DFT results

- C13H17N3O [Cc]: hybrid DFT (HSE06) computed energy gap 5.77 eV
- CaPbSe2 [P4/mmm]: hybrid DFT (HSE06) computed energy gap 1.02 eV